crystal  symmetry  method  remark  result
Ra2LaSbO6  Fm-3m  r²SCAN  -  volume 16.7 Å³ per atom
CaPb(CO3)2  R-3  r²SCAN+rVV10  -  bulk modulus 79 GPa
CrFeCoGe  I-4m2  r²SCAN  -  largest atomic moment 2.34 μB; size of the spin polarisation at Fermi level 0.0 %; lead of parallel spins over the best other order -26 meV per magnetic atom
BaNi4BeAs3  Cmcm  r²SCAN  -  volume 15.5 Å³ per atom
CrVS3  P6322  r²SCAN  -  density 3.91 g/cm³; energy above competing phases 62 meV/atom; cohesive energy 4.48 eV/atom; states at Fermi level 0.25 per eV per atom
LiNi4O5  C2/m  r²SCAN+U  -  formation energy -1.33 eV per atom
dizirconium silicide  I4/mcm  PBE  -  shear modulus 88 GPa; Young's modulus 214 GPa
Na3H2(BH4)  Cmc21  r²SCAN  -  volume 12.5 Å³ per atom
YZnPb  P63/mmc  r²SCAN  -  density 8.30 g/cm³; energy above competing phases -24 meV/atom; cohesive energy 3.35 eV/atom; states at Fermi level 0.12 per eV per atom
LiLa2MnO6  P-1  r²SCAN  the magnetic order is undecided  largest atomic moment 1.96 μB; magnetisation 0.21 T; lead of parallel spins over the best other order 0.0 meV per magnetic atom
CoMnF6  P4/mmm  r²SCAN+U  -  formation energy -2.42 eV per atom
h-FeScO3  -  r²SCAN  -  theoretical band gap 1.23 eV